SnGe₆Se₃Te₄ in R3m, +1.5% biaxial strain parallel to (0001) | r2SCAN+rVV10 | unit-cell edge length a 4.170 angstrom | lattice parameter c 73.08 angstrom | mass density 5.893 g/cm^3 | mean nearest-neighbor separation 2.799 angstrom | smallest first-neighbour distance of selenium 2.706 angstrom | maximum distance from Se to its first-shell neighbors 3.105 angstrom